Q: What does LDA give for IrPt [#166]?
A: The cell volume per atom is 14.4 A^3/atom.

Task: estimate the r2SCAN+rVV10 result for PtTeF2 [#11].
Answer: d_avg (F site to first-shell neighbours) 2.176 Å

Q: What does r2SCAN-L give for HfIrRhIn [I-4m2]?
A: The cell volume per atom is 17.0 A^3/atom.

Q: What does HSE06 give for Mg2Hf4CN [P-3m1] (on the lattice of Mg2Ti4CN)?
A: The average DOS within approximately ±0.2 eV of the Fermi level is 0.422 states/eV per atom.